First-principles data

tetragonal ScZr2Zn3 (110) surface (space group P4/mmm, No. 123), film 9.3 angstroms in thickness / vdW-DF / work function 3.11 eV
LiZnCl3, 2D slab / LDA / electron affinity 3.54 eV
Ni2SiO4 (space group Fd-3m), Re substituting for Si, 1 in 8 / SCAN+rVV10 (remark: doubtful) / net spin moment of the cell 29 μB / largest spin moment on one atom 1.674 μB
CaPt2AlGe (space group P4/nmm), neutral Ca-on-Al antisite, 30-atom cell, from the pure elements / r²SCAN+SOC (remark: doubtful: it includes the strain energy of another functional's geometry) / formation energy 1.51 eV
tetragonal Be3ZnO4 (space group I-42m, No. 121) / HSE06 / calculated widest gap near the Fermi level 6.379 eV / calculated gap between filled and empty levels 6.379 eV
monoclinic Co2AgCu (space group Cm, No. 8) / r²SCAN+rVV10 / density of states within about 0.4 eV of the Fermi level 0.588 states/eV per atom / spin polarisation near the Fermi level -56.40 % / largest spin moment on one atom 1.970 μB
tetragonal TaNbSn4 (space group I422, No. 97) / LDA / density of states within about 0.4 eV of the Fermi level 0.602 states/eV per atom
monoclinic NbMo4SSe9 (space group Cm, No. 8), 2D slab, 1 ML / r2SCAN / density of states within about 0.2 eV of the Fermi level 0.421 states/eV per atom